First-principles data

Q: What does rev-vdW-DF2 give for the reaction Ru(cymene)* + O* → Ru(cyclo[C(CH(CH2)(CH3))CHCHC(CH3)CHCH])* + OH* on Ru(10-15) (cymene: p-cymene) (remark: this method puts whole depositions too far uphill)?
A: The reaction energy at infinite separation of the adsorbed species is 0.03 eV.

Task: estimate the RPBE//rev-vdW-DF2 result for the elementary step Al(CH3)I* + * → AlI* + CH3* on Mo(110) (remark: this method puts whole depositions too far uphill; an adsorbate has partly split; a pose with a barely broken bond is lower).
Answer: reaction energy at infinite separation of the adsorbed species 0.45 eV